Task: estimate the HSE06 on r2SCAN geometries result for an In atom (bonded to 5 O; 3.97 Å from the defect) at an O vacancy holding two H (charge 0; as two H on metals; the missing O was bonded to 2 In and 2 Zn; nearest metals Zn at 1.8 Å, Zn at 2.0 Å, In at 2.2 Å, Ga at 3.4 Å and Ga at 3.5 Å) in a-InGaZnO4 (cooling rate 270 K/ps) (remark: such values missed their lab check, which had only other elements; a learned potential made the glass; includes a lasting rearrangement of the glass).
Answer: C_Q (e²qQ/h) of ¹¹⁵In 294 MHz